PET-OMat-S+D3(BJ) (machine-learned potential) run on hexagonal GaTe (space group P63/mmc), Ag substituting for Te, 1 in 16 finished: substitution energy E_sub = 2.17 eV
DFT-PBEsol run on tetragonal CaPt₄Ge₂ (0 0 1) (space group P4₂/mnm), 7.9 Å slab finished: electronic DOS in a window of about ±0.2 eV centered on the Fermi energy = 0.431 states/eV per atom
HISS run on cubic Hf₆ZrTiN₂ (space group Fm3̄m) finished: atomic volume = 18.0 Å3/atom
DFT (r2SCAN) run on orthorhombic Mn₅Al (space group Cmmm) (remark: doubtful) finished: magnetization M = 0.39 Bohr magnetons per atom
SCAN+rVV10 run on tetragonal Y₂Pt₄GeSi₃ (space group P4̄m2), neutral antisite yttrium on the platinum sublattice (Y(Pt)) (site 1 of 3), vs. pure elements, 30 atoms/cell (remark: doubtful: it includes the strain energy of another functional's geometry) finished: formation energy = 1.73 eV
DFT (r2SCAN) run on monoclinic AgSnMnTe₃ (0 1 0) (space group P2₁/m), 8.1 Å slab finished: electronic DOS in a window of about ±0.2 eV centered on the Fermi energy = 0.302 states/eV per atom, spin polarization near E_F = 96.89 %, maximum local spin moment = 4.013 μB
DFT (LDA) run on monoclinic YNiZn₃ (0 1 0) (space group P2₁/m), 4.0 Å slab (remark: doubtful: it includes the strain energy of another functional's geometry) finished: E_surf = 1.43 J/m2
hybrid DFT (HSE06) run on BaPdZnAl (space group R3m), (11-20) surface, 10.9 Å film finished: electron work function = 2.74 eV
DFT (r2SCAN) run on monoclinic RuRh₄ (space group C2/m), neutral rhodium-site vacancy (V(Rh)), supercell size: 30 atoms finished: electronic DOS in a window of about ±0.4 eV centered on the Fermi energy = 1.205 states/eV per atom
DFT (r2SCAN) run on cubic Sc₂PtPd (space group Fm3̄m) finished: lattice parameter a = 6.573 angstrom
vdW-DF-cx run on monoclinic Al₆PAs₅ (1 0 0) (space group C2), 17.9 Å slab finished: IP = 5.34 eV
hybrid DFT (HSE06) run on tetragonal SrAc₂S₂H₄ (1 0 0) (space group I4/mmm), 4.2 Å slab finished: IP = 4.73 eV
DFT-PBEsol run on tetragonal Ir₃Zn (space group I4/mmm) (remark: without LO-TO splitting) finished: highest Γ-point phonon frequency = 226 1/cm
DFT-PBEsol run on tetragonal WRhPt₁₄ (space group P4/mmm), neutral antisite rhodium on the platinum sublattice (Rh(Pt)) (site 5 of 5), vs. pure elements, 32 atoms/cell finished: formation energy = -0.01 eV
DFT (r2SCAN) run on rhombohedral Co₃NiO₈ (space group R3̄m), isolated sheet, layer number N = 1 finished: IP = 8.24 eV
HISS run on tetragonal Ti₄TaRu₅ (space group P4/mmm) finished: theoretical bandgap = 0.00 eV
SCAN0 run on MgCd3S3Se (space group P3m1) finished: theoretical widest DOS gap near the Fermi level E_F = 2.896 eV, theoretical HOMO-LUMO gap = 2.896 eV
DFT-PBEsol run on tetragonal NbNiSi₂ (1 0 0) (space group P4/nmm), 5.3 Å slab finished: average nearest-neighbor distance = 2.389 angstrom, film thickness (nucleus to nucleus) = 3.659 angstrom, minimum atomic pair distance r_min = 2.237 angstrom
hybrid DFT (HSE06) run on hexagonal magnesium boron nitride, magnesium-site molybdenum (Mo(Mg)) (4-fold site), 1-in-24 replacement finished: lattice parameter a = 3.535 angstrom, unit-cell parameter c = 15.90 angstrom, average distance from the impurity site to the 4 nearest atoms = 2.049 angstrom, relative change in volume per atom = -0.675 %
BEEF-vdW run on orthorhombic molybdenum borocarbide (space group Cmcm) finished: theoretical bandgap = 0.00 eV [observed: band gap = 0 eV (a metal, no gap)]
hybrid DFT (HSE06) run on trigonal Y₃Ni₂AuIn₃ (space group P31m), neutral nickel-site vacancy (V(Ni)), supercell size: 27 atoms finished: electronic DOS in a window of about ±0.4 eV centered on the Fermi energy = 0.472 states/eV per atom
DFT (r2SCAN) run on hexagonal VCu₂ (space group P6/mmm) finished: atomic volume = 11.9 Å3/atom
rMS-RPBEl run on MgLa2Co2 (space group Immm), (010) surface, 5.7 Å film finished: electronic DOS in a window of about ±0.2 eV centered on the Fermi energy = 0.721 states/eV per atom
DFT (r2SCAN) run on SrPbCa2Zn2S6 (space group Amm2) finished: absorption edge at α = 10 μm⁻¹ = 3.568 eV, spectral reflectance at 589 nm = 20.02 %, 589 nm refractive index = 2.619, extinction coefficient k at 589 nm = 0.000, 193 nm refractive index = 1.780, extinction coefficient k at 193 nm = 1.769